DFT results

* ordered Cd₀.₅Hg₀.₅Se (P4̄m2): PET-OMAD-S (machine-learned potential) volume 28.5 Å³ per atom